Computed values

At the HSE06-D3(BJ)//r2SCAN+rVV10 level, the etch step (*Ge)3GeBr + H2O(g) → (*Ge)2GeBr(OH) + *GeH (H2O breaking the Ge-Ge back bond) on Ge(111) covered by 1 ML Br (one per top Ge atom) (surface unit cell of 1.25 nm²) (remark: not checked against measurements) shows a binding energy of the reactant on the surface before reaction (negative if bound) of -0.14 eV and a reaction energy from the separated reactants to the product of 1.50 eV.
According to HSE06-D3(BJ)//r2SCAN+rVV10 with a ωB97M-V cluster correction, the reaction SiCl3CH3(g) → SiCl2CH3* + Cl* (dissociative adsorption; SiCl2CH3 goes to the C atom and Cl to the Si atom) at two bonded surface atoms (bare Si and bare C) on 4H-SiC(112̄0) passivated with hydrogen except at the sites involved (1.07 nm² surface cell) (remark: not checked against measurements) has a reactant E_ad (negative for exothermic adsorption) of -0.77 eV and a reaction energy relative to the separated reactants of -1.71 eV.
According to rev-vdW-DF2//r2SCAN+rVV10, the ligand transfer O* + COF2 → O-COF* + F*, which hands F to a top Y atom (originally bonded to 5 O) on adsorbate-free Y₂O₃(111) (bixbyite) (surface unit cell of 1.94 nm²) (remark: not checked against measurements) has a binding energy of the reactant on the surface before reaction (negative if bound) of -1.97 eV and a reaction energy from the separated reactants to the product of -2.61 eV.
According to HSE06-D3(BJ)//r2SCAN+rVV10, the etch step CH3Cl(g) → CH3 (on 1 Ge) + Cl (on 1 Si) (CH3Cl breaking its C-Cl bond) on bare Si₀.₅Ge₀.₅(100) surface, buckled-dimer p(2×2) phase (1.22 nm² supercell) (remark: not checked against measurements; one random arrangement of the alloy) has an initial-state adsorption energy E_ad (negative for binding) of -0.66 eV and a reaction energy from separated reactants to product of -2.78 eV.